formula	space group	case	functional	remark	result
Ga₂Se₅	I4/m	n-type conduction	r2SCAN+SOC	-	Seebeck coefficient S at room temperature and doping concentration 1e+18 cm⁻³ -533 uV/K; Seebeck coefficient S at room temperature and doping concentration 1e+19 cm⁻³ -340 uV/K; Seebeck coefficient S at room temperature and doping concentration 1e+20 cm⁻³ -177 uV/K; Seebeck coefficient S at room temperature and doping concentration 1e+21 cm⁻³ -58 uV/K
Ag2InAlSe4	I-4	electrons	HSE06+SOC	-	Seebeck coefficient S at room temperature and doping concentration 1e+18 cm⁻³ -248 uV/K; Seebeck coefficient S at room temperature and doping concentration 1e+19 cm⁻³ -91 uV/K; Seebeck coefficient S at room temperature and doping concentration 1e+20 cm⁻³ -24 uV/K
NaTlO₂	R3̄m	holes	HSE06+SOC	-	Seebeck coefficient S at room temperature and doping concentration 1e+18 cm⁻³ 669 uV/K; Seebeck coefficient S at room temperature and doping concentration 1e+19 cm⁻³ 474 uV/K; Seebeck coefficient S at room temperature and doping concentration 1e+20 cm⁻³ 296 uV/K; Seebeck coefficient S at room temperature and doping concentration 1e+21 cm⁻³ 178 uV/K
MgSn(BO3)2	R-3	holes	HSE06+SOC	-	Seebeck coefficient S at room temperature and doping concentration 1e+18 cm⁻³ 815 uV/K; Seebeck coefficient S at room temperature and doping concentration 1e+19 cm⁻³ 617 uV/K; Seebeck coefficient S at room temperature and doping concentration 1e+20 cm⁻³ 419 uV/K; Seebeck coefficient S at room temperature and doping concentration 1e+21 cm⁻³ 226 uV/K
Ge3SeS2	P21/m	electrons	r2SCAN+SOC	The undoped crystal's own electrons and holes change the coefficient by 10 μV/K or more up to 10¹⁹ per cm³ at 900 K, and the second set's often at heavier doping and lower temperature too. Those values hang on the gap, and on giving electrons and holes the same relaxation time. r2SCAN usually makes a gap too narrow. HSE06 gives these bands a gap of 0.88 eV	Seebeck coefficient S at room temperature and doping concentration 1e+18 cm⁻³ -385 uV/K; Seebeck coefficient S at room temperature and doping concentration 1e+19 cm⁻³ -200 uV/K; Seebeck coefficient S at room temperature and doping concentration 1e+20 cm⁻³ -77 uV/K; Seebeck coefficient S at room temperature and doping concentration 1e+21 cm⁻³ -60 uV/K
NaCa₄(BO₃)₃	Ama2	holes	r2SCAN+SOC	The holes are so heavy that they may hop rather than move in bands, which the calculation assumes	Seebeck coefficient S at room temperature and doping concentration 1e+18 cm⁻³ 735 uV/K; Seebeck coefficient S at room temperature and doping concentration 1e+19 cm⁻³ 537 uV/K; Seebeck coefficient S at room temperature and doping concentration 1e+20 cm⁻³ 339 uV/K; Seebeck coefficient S at room temperature and doping concentration 1e+21 cm⁻³ 139 uV/K
Zn₂NF	Pna2₁	n-type conduction	HSE06+SOC	-	Seebeck coefficient S at room temperature and doping concentration 1e+18 cm⁻³ -372 uV/K; Seebeck coefficient S at room temperature and doping concentration 1e+19 cm⁻³ -184 uV/K; Seebeck coefficient S at room temperature and doping concentration 1e+20 cm⁻³ -55 uV/K
SrCd2As2	P-3m1	electrons	r2SCAN+SOC	The undoped crystal's own electrons and holes change the coefficient by 10 μV/K or more up to 10¹⁸ per cm³ at 900 K, and the second set's often at heavier doping and lower temperature too. Those values hang on the gap, and on giving electrons and holes the same relaxation time. r2SCAN usually makes a gap too narrow. HSE06 gives these bands a gap of 0.84 eV	Seebeck coefficient S at room temperature and doping concentration 1e+18 cm⁻³ -216 uV/K; Seebeck coefficient S at room temperature and doping concentration 1e+19 cm⁻³ -118 uV/K; Seebeck coefficient S at room temperature and doping concentration 1e+20 cm⁻³ -47 uV/K
Ca(OH)₂	C2/c	n-type conduction	r2SCAN+SOC	-	Seebeck coefficient S at room temperature and doping concentration 1e+18 cm⁻³ -402 uV/K; Seebeck coefficient S at room temperature and doping concentration 1e+19 cm⁻³ -212 uV/K; Seebeck coefficient S at room temperature and doping concentration 1e+20 cm⁻³ -68 uV/K
C₁₂H₁₂F₄O₈Zn	P1̄	n-type conduction	HSE06+SOC	-	Seebeck coefficient S at room temperature and doping concentration 1e+18 cm⁻³ -663 uV/K; Seebeck coefficient S at room temperature and doping concentration 1e+19 cm⁻³ -465 uV/K; Seebeck coefficient S at room temperature and doping concentration 1e+20 cm⁻³ -268 uV/K; Seebeck coefficient S at room temperature and doping concentration 1e+21 cm⁻³ -74 uV/K
ErAgPb	P6̄2m	n-type conduction	DFT-HSE06	-	Seebeck coefficient S at room temperature and doping concentration 1e+18 cm⁻³ -11 uV/K; Seebeck coefficient S at room temperature and doping concentration 1e+19 cm⁻³ -11 uV/K; Seebeck coefficient S at room temperature and doping concentration 1e+20 cm⁻³ -12 uV/K; Seebeck coefficient S at room temperature and doping concentration 1e+21 cm⁻³ -4 uV/K
Hg₂P₃Cl	C2/c	n-type conduction	r2SCAN+SOC	-	Seebeck coefficient S at room temperature and doping concentration 1e+18 cm⁻³ -420 uV/K; Seebeck coefficient S at room temperature and doping concentration 1e+19 cm⁻³ -228 uV/K; Seebeck coefficient S at room temperature and doping concentration 1e+20 cm⁻³ -79 uV/K; Seebeck coefficient S at room temperature and doping concentration 1e+21 cm⁻³ -42 uV/K